DFT results

Q: What does r²SCAN on PBEsol geometries give for randomly placed Ge atoms on Ta sites in Ta (Im-3m) (6.0 per 100 lattice sites)?
A: The N(E<sub>F</sub>) is 1.0 states/(eV atom).